Computed values

1. Cl-Si(100) surface (2×1, 1 Cl on each dimer atom), etch step (*O)(*Si)(*SiCl)SiCl + HCl(g) → (*O)(*Si)SiCl2 + *SiHCl (HCl breaking the Si-Si dimer bond; O inserted in one of its back bonds), 1.18 nm² cell: r2SCAN+rVV10 (remark: not checked against measurements) energy of adsorption before reaction (negative = favourable) -0.16 eV, E(product) − E(separated reactants) -0.62 eV
2. α-cristobalite SiO2(101) terminated by 4.9 non-geminal single silanol groups per nm², reaction O-SiHCl2* + OH → O-SiHCl(OH)* + Cl (ligand's substitution by a radical; following O-H* + SiHCl3 → O-SiHCl2* + HCl; the grafted Si is bonded to one O of the surface), 1.63 nm² cell: RPBE//r2SCAN+rVV10 (remark: not checked against measurements; an electron probably moves on adsorption; the surface has already gained unpaired spins) ΔE_ads before reaction (negative if bound) -0.98 eV
3. H-covered Ge(111) with one adatom bound to each topmost Ge, etch step (*Ge)SiHCl2 + HCl(g) → *GeH + SiHCl3(g) (HCl breaking the last Si-Ge back bond), 1.25 nm² cell: r2SCAN+rVV10 (remark: not checked against measurements) energy of adsorption before reaction (negative = favourable) -0.20 eV, relative energy of the separated products (separated reactants = 0) -0.47 eV, energy of reaction from infinitely separated reactants to surface-bound products prior to desorption -0.72 eV, energy required to desorb the volatile reaction product 0.25 eV
4. amorphous Si3N4 surface terminated with 4.3 NH2 and 4.3 NH per nm², etch step (*N)SiF3 + HF(g) → *NH + SiF4(g) (HF breaking the last Si-N back bond; once the site has reacted with 2 HF), at the Si that starts bonded to F at 1.58, F at 1.58, F at 1.58 and N at 1.67 Å, whose 1.67 Å bond breaks, 1.16 nm² cell: RPBE//r2SCAN+rVV10 (remark: not checked against measurements; one patch of a glass that a learned potential made; one site of one small amorphous model; the surface is metastable, as it has a lower form) energy of adsorption before reaction (negative = favourable) -0.48 eV
5. (001)-oriented GaAs with a clean c(4×4)α surface, reaction Zn(C2H5)2(g) → ZnC2H5* + C2H5* (dissociative adsorption; ZnC2H5 goes to the As atom and C2H5 to the Ga atom) at the two atoms of one dimer (bare Ga and bare As), the dimer is the middle one of its block, 1.28 nm² cell: rev-vdW-DF2//r2SCAN+rVV10 (remark: not checked against measurements) ΔE_ads before reaction (negative if bound) -0.47 eV, energy of the product relative to the separated reactants -0.58 eV
6. α-Al2O3(0001) slab with a fluorinated surface holding 15.3 F per nm², ligand transfer F* + SiH2Cl2 → Cl* + SiH2FCl, which hands Cl to a top Al atom (originally bonded to 3 O and 3 F), 1.37 nm² cell: HSE06-D3(BJ)//r2SCAN+rVV10 (remark: not checked against measurements) adsorption energy of the reactant in the initial state, negative when bound -0.38 eV, E_rxn for the most stable form of the surface found, isolated reactants to isolated products 0.59 eV
7. H-covered diamond(001)-2×1, reaction SiH3(g) + H* → SiH4(g) (abstraction by a radical) at a surface C atom, 1.01 nm² cell: HSE06-D3(BJ)//r2SCAN+rVV10 (remark: not checked against measurements) ΔE_ads before reaction (negative if bound) -0.22 eV, reaction energy after desorption of the gaseous product, relative to the separated reactants 0.65 eV, E_rxn with the gaseous product still adsorbed, relative to the separated reactants 0.38 eV, energy cost of desorbing the gaseous product from the surface 0.27 eV
8. amorphous HfO2 with 6.7 F per nm², ligand transfer F* + SiCl3(CH3) → Cl* + SiFCl2(CH3), which hands Cl to a top Hf atom (originally bonded to 5 F and 1 O), 1.19 nm² cell: rev-vdW-DF2//r2SCAN+rVV10 (remark: not checked against measurements; one patch of a glass that a learned potential made; the surface is metastable, as it has a lower form) adsorption energy of the reactant in the initial state, negative when bound -0.59 eV, ΔEr from isolated reactants to desorbed products -0.21 eV, energy change from the separated reactants to the products as adsorbed, desorption not included -0.50 eV, desorption energy of the gaseous reaction product 0.29 eV
9. otherwise uncovered (110) surface of AlSb, reaction AsH3(g) + Cl* → AsH2* + HCl(g) (exchange with a surface group; the molecule's H atom bonds to the surface group's Cl atom, and the rest of the molecule stays on the surface) at a surface Al atom, a neighbouring Sb bears H, 1.61 nm² cell: RPBE//r2SCAN+rVV10 (remark: not checked against measurements) ΔE_ads before reaction (negative if bound) -0.34 eV, reaction energy after desorption of the gaseous product, relative to the separated reactants 1.22 eV
10. bare wurtzite ZnO(10-10), reaction AlCl3 → AlCl2* + Cl* (dissociative adsorption), 1.34 nm² cell: RPBE//r2SCAN+rVV10 (remark: not checked against measurements) pre-reaction adsorption energy (negative = energetically favorable) -2.14 eV, energy of reaction from isolated reactants to product -2.27 eV, ΔE from the isolated reactants to the product at the lowest-energy site found -2.47 eV
11. otherwise H-terminated InN(0001), reaction B(C2H5)3(g) + NH2* → NH(B(C2H5)2)* + C2H6(g) (exchange with a surface group; the two bonds swap partners) at a surface In atom, H on three top atoms in four, a neighbouring In bears H, 1.30 nm² cell: r2SCAN+rVV10 (remark: not checked against measurements; the surface rearranged as it relaxed) ΔE_ads before reaction (negative if bound) -1.11 eV, reaction energy after desorption of the gaseous product, relative to the separated reactants -0.74 eV, E_rxn with the gaseous product still adsorbed, relative to the separated reactants -1.26 eV, energy cost of desorbing the gaseous product from the surface 0.52 eV
12. (100) surface of Si0.5Ge0.5 in the 2×1 reconstruction with one H at each end of every dimer, etch step (*GeH)(*Si)2SiH + Cl2(g) → (*GeH)(*Si)SiHCl + *SiCl (Cl2 breaking the Si-Si back bond), at the Si that starts bonded to H at 1.49, Si at 2.35, Si at 2.36 and Ge at 2.46 Å, whose 2.36 Å bond breaks, 1.22 nm² cell: HSE06-D3(BJ)//r2SCAN+rVV10 (remark: not checked against measurements; one random arrangement of the alloy) energy of adsorption before reaction (negative = favourable) -0.30 eV, E(product) − E(separated reactants) -2.22 eV
13. 4H-SiC(000-1) with every top-layer C atom bearing a single F, etch step (*Si)3CF + F(g) → (*Si)2CF2 + *Si• (F• breaking the C-Si back bond, from the C side), 0.98 nm² cell: HSE06-D3(BJ)//r2SCAN+rVV10 (remark: not checked against measurements; on the hexagonally stacked one of this polytype's two terraces) adsorption energy of the reactant in the initial state, negative when bound -0.03 eV
14. (01-12)-oriented InF3 surface, ligand transfer F* + GaCl3 → Cl* + GaFCl2, which hands Cl to a top In atom (originally bonded to 6 F), 1.17 nm² cell: HSE06-D3(BJ)//r2SCAN+rVV10 (remark: not checked against measurements) adsorption energy of the reactant in the initial state, negative when bound -1.70 eV, ΔEr from isolated reactants to desorbed products -0.01 eV, energy change from the separated reactants to the products as adsorbed, desorption not included -0.99 eV, desorption energy of the gaseous reaction product 0.98 eV
15. H-passivated GaN(0001), reaction AlCH3(g) + H* → AlH(CH3)* (insertion in a surface bond) at a surface Ga atom, H on three top atoms in four, 1.05 nm² cell: RPBE//r2SCAN+rVV10 (remark: not checked against measurements) ΔE_ads before reaction (negative if bound) -2.19 eV, energy of the product relative to the separated reactants -1.43 eV